C2GeSi3 in P3m1 | PBE | density of states N(E) averaged over approximately E_F ± 0.4 eV 0.172 states/eV per atom
HfTiO4 in P21, -1.6% biaxial strain in the (001) plane | PET-OMat-S (machine-learned potential) | volume 10.6 Å^3/atom
h-BN, +1% axial strain in the [0001] direction | non-SCC DFTB+LJ (tight binding) | average electron effective mass 0.58 mₑ
α-cristobalite O2Si in P4_12_12 | SevenNet-l3i5 (machine-learned potential) | energy relative to the C2/c phase -1.86 meV/atom
BePbS2 in P3m1 | LDA | orientationally averaged effective hole mass (harmonic average) 0.531 mₑ
CGe3PbSi3 in R3m, at 1.5 GPa | r2SCAN | cell length a 7.577 Å | cell length c 9.515 Å | volumetric mass density 5.490 g/cm³ | ⟨d_NN⟩ 2.187 Å | distance from silicon to the closest atom in its first coordination shell 2.002 Å | largest Si–ligand distance in the first coordination shell 2.002 Å
O14SnTi3Y4 in R-3m, +1.5% shear, axes [1-100] and [11-20] | PBEsol | strain-induced change in total energy 0.907 meV/atom | τ_shear 1.623 GPa
IrCoAl4 in Cmmm | MACE-MPA-0 (machine-learned potential) | K_0 143 GPa
KO13V8 in P1 | PBE+U | total magnetic moment per atom 0.04 Bohr magnetons per atom
B1 MgTe, P3221 before optimization | PBE+D3 | enthalpy of formation -0.85 eV/atom; vs measured: MgTe (wurtzite (B4), P63mc): formation enthalpy = -208 kJ/mol (298 K)
Mg3P2 in Pn-3m, +1.5% equibiaxial strain in (111), other strain components zero | SevenNet-0 (machine-learned potential) (remark: without LO-TO splitting) | highest Γ-point phonon frequency 314 cm-1
CdZnSSe in P3m1, +1.2% biaxial strain in the (0001) plane | PBE (remark: without LO-TO splitting) | highest Γ-point phonon frequency 277 cm-1
S2SeZn3 in P3m1 | HSE06@PBE | calculated lowest direct bandgap 2.639 eV
KLiN2Pb in P-4m2 | HSE06 | calculated band-gap energy 0.81 eV
Ge2Si2TiZr in C2, under biaxial strain of +1% in the (001) plane | LDA (VWN) | calculated band-gap energy 0.00 eV
Cd3Cl18Pb2Si, freestanding sheet | r2SCAN | ⟨d_NN⟩ 2.469 Å | height difference Δz between the highest and lowest atoms 3.031 Å | cell length a 11.29 Å | average distance from the Cd site to its 6 nearest neighbors 2.638 Å
SSn, freestanding sheet, ε_biax = +0.75% in plane | BLYP | conduction band minimum below the vacuum level 2.76 eV
O4SiZr in Cmmm | MACE-MPA-0+D3(BJ) (machine-learned potential) | enthalpy of formation -3.06 eV/atom; vs measured: O4SiZr (α, I41/amd): formation enthalpy = -2031.2 kJ/mol (298 K)
NbZrTi2Si4 in Pmmm | PBEsol | volume 15.3 Å^3/atom
CHf2N3Zr2 in Imm2, under biaxial strain of +1% in the (010) plane | PBE | density of states N(E) averaged over approximately E_F ± 0.2 eV 0.265 states/eV per atom
Cr2Fe10Y in Immm | PBE | enthalpy of formation 0.00 eV/atom
ZnV2O6 in C2 | PBEsol (remark: doubtful) | orientationally averaged effective hole mass (harmonic average) 2.894 mₑ
Mo3S8W in Imm2, under biaxial strain of +2% in the (010) plane | PET-OMat-S+D3(BJ) (machine-learned potential) | strain-induced change in total energy 11.40 meV/atom | mean in-plane stress σ_∥ (positive = tensile) 5.047 GPa
Al2As3Ga in P3m1, in the GaAl2P3 lattice | PET-MAD-S 1.6 (machine-learned potential) | K_0 111 GPa